Calculated properties

1. PtTe in Cmcm, #63: r2SCAN CIELAB lightness 78, a* 3, CIELAB b* 2, chroma in the CIE L*a*b* colour space 4